ScTiCuGa in No. 99; HSE06; density of states within about 0.2 eV of the Fermi level: 0.591 states/eV per atom; mean Fermi velocity: 2.820 10⁵ m/s; shear modulus (Hill average): 47.83 GPa; Young's modulus (Hill average): 124.9 GPa; elastic constant C11: 133.9 GPa; elastic constant C12: 91.28 GPa